DFT results

Q: What does PET-OMat-S+D3(BJ) (machine-learned potential) give for gamma-H4NBr (No. 129)?
A: The ΔE_f is -0.7 eV atom⁻¹.
Measurements on H4NBr (solid, Pm-3m) find a formation enthalpy of -270.8 kJ/mol (298 K).

Task: estimate the HSEsol result for the (111) facet of CuSn2 (No. 225) (film 18.5 angstroms in thickness).
Answer: calculated E_gap 0.0 eV

Q: What does HSE give for the (010) facet of Ga4N2PAs (No. 8) (film 8.8 angstroms in thickness)?
A: The calculated E_gap is 1.0 eV.

Task: estimate the GGA-PBEsol result for a (001) surface slab of Ni4ZnO5 (roughly 7 Å in thickness, a {110} face of the cubic parent, outermost nickel substituted with cobalt).
Answer: magnetic moment per atom 0.8 Bohr magnetons per atom

Q: What does HSE give for the (110) facet of Zr2FeIn (No. 123) (film 8.9 angstroms in thickness) (remark: doubtful)?
A: The work function Φ is 4.0 eV.

Q: What does r²SCAN give for Mn substituting for Co in Co2AuTe4 (I41/amd) (1 in 8)?
A: The density of electronic states g(E) within roughly 0.4 eV on either side of the Fermi level is 0.344 states/eV per atom, the electron spin polarization in an energy window around E_F is 8.15 %, the total spin moment m_s of the cell is 2.847 μB and the largest on-site spin moment is 3.616 μB.

Q: What does GGA-PBEsol give for a Se-on-S substitution (Se_S) in Ba2Ca2SbBiS (No. 107) (1 out of 5)?
A: The calculated largest E_g near the Fermi energy is 0.440 eV and the calculated energy of the lowest unoccupied state relative to the highest occupied state is 0.440 eV.

Task: estimate the GGA-PBEsol result for Nb3PdS6 (R-3).
Answer: bulk modulus 84 GPa

Task: estimate the GGA-PBEsol result for the (010) facet of Ga5PAs2Sb2 (No. 8) (film 4.1 angstroms in thickness).
Answer: valence band maximum below the vacuum level 5.1 eV

Task: estimate the HSE result for neutral O in an interstitial position (O_i) in ordered InAs0.4Sb0.6 (No. 12) (30-atom supercell, referenced to the pure elements) (remark: doubtful: it includes the strain energy of another functional's geometry).
Answer: E_f -1.4 eV

Q: What does r²SCAN give for TiCu3 (No. 194)?
A: The unit cell dimension a is 5.315 Å and the lattice constant c is 4.181 Å.

Task: estimate the r²SCAN+SOC result for the (110) surface of Ti3MoSi4 (Cmc21) (11.7 Å film).
Answer: work function Φ 4.6 eV

Task: estimate the SG4 result for Sr6TiO8 (No. 225).
Answer: calculated largest E_g near the Fermi energy 3.309 eV and calculated energy of the lowest unoccupied state relative to the highest occupied state 3.309 eV

Task: estimate the HSE result for the (010) facet of SrLaO4 (No. 8) (film 4.1 angstroms in thickness).
Answer: calculated E_gap 0.0 eV

Q: What does PET-OMAD-S+D3(BJ) (machine-learned potential) give for a neutral S vacancy (site 2 of 2) in ZnGa2S2Te2 (P1) (35-atom cell, from the pure elements)?
A: The E_f is 2.8 eV.

Q: What does GGA-PBEsol give for K2AlGaSe4 (No. 5)?
A: The ΔE_f is -1.0 eV atom⁻¹.

Q: What does r²SCAN give for the (001) facet of AgIn4 (No. 87) (film 9.8 angstroms in thickness)?
A: The calculated E_gap is 0.0 eV.

Q: What does r²SCAN give for H2MgHgO2F2 (No. 6)?
A: The bulk modulus is 84 GPa.

Task: estimate the HSE result for the (010) surface of Ti2VSi3 (Amm2) (5.6 Å film).
Answer: density of electronic states g(E) within roughly 0.2 eV on either side of the Fermi level 0.393 states/eV per atom

Task: estimate the r²SCAN result for the (11-20) surface of NbW4Mo (P3m1) (4.5 Å film).
Answer: calculated E_gap 0.0 eV

Task: estimate the r²SCAN result for the (110) facet of Nb4Ru5Ni (No. 12) (film 8.0 angstroms in thickness).
Answer: density of electronic states g(E) within roughly 0.2 eV on either side of the Fermi level 0.788 states/eV per atom

Task: estimate the r²SCAN+rVV10 result for a neutral Ir antisite on the vanadium site (Ir_V) in VMnIr2 (No. 123) (32-atom supercell, referenced to the pure elements) (remark: doubtful: it includes the strain energy of another functional's geometry).
Answer: E_f 1.5 eV

Task: estimate the TASK result for the (110) facet of TiIrPdCu (No. 216) (film 10.7 angstroms in thickness).
Answer: density of electronic states g(E) within roughly 0.2 eV on either side of the Fermi level 0.388 states/eV per atom

Q: What does SOGGA11 give for Sr2Sb2O7 (No. 36) (remark: doubtful: it includes the strain energy of another functional's geometry)?
A: The ΔE_f is -1.6 eV atom⁻¹.

Q: What does r²SCAN give for a neutral Ti-on-Si antisite (10-fold site) in TiTaSi4 (F222) (36-atom cell)?
A: The average outward displacement of the defect's nearest neighbors is 0.023 Å and the maximum host-atom displacement is 0.101 Å.

Task: estimate the r²SCAN+SOC result for a Ta-on-Zr substitution (Ta_Zr) (8-fold site) in Zr5Pb3Te (No. 193) (1 out of 20).
Answer: density of electronic states g(E) within roughly 0.4 eV on either side of the Fermi level 0.488 states/eV per atom

Q: What does HSE give for Ti5PdSb2 (No. 15)?
A: The density of electronic states g(E) within roughly 0.4 eV on either side of the Fermi level is 0.807 states/eV per atom.

Task: estimate the LMBJ result for FrAsTeO6 (No. 149).
Answer: calculated largest E_g near the Fermi energy 5.022 eV and calculated energy of the lowest unoccupied state relative to the highest occupied state 5.022 eV

Task: estimate the PET-OMAD-S (machine-learned potential) result for a P-on-As substitution (P_As) in InAl3AsSb3 (No. 1) (1 out of 4).
Answer: substitution energy E_sub -0.1 eV

Q: What does MS1 give for L12 Pt3Al?
A: The density of electronic states g(E) within roughly 0.2 eV on either side of the Fermi level is 0.600 states/eV per atom and the mean carrier speed at the Fermi energy is 3.881 10⁵ m/s.

Task: estimate the r²SCAN result for CuAu2Sn4 (No. 2).
Answer: volume per atom 23 Å³ per atom

Q: What does HSE give for a Sb-on-Sn substitution (Sb_Sn) (site 3 of 3) in Sn5Te7 (No. 164) (doped with 20% antimony)?
A: The density of electronic states g(E) within roughly 0.4 eV on either side of the Fermi level is 0.441 states/eV per atom.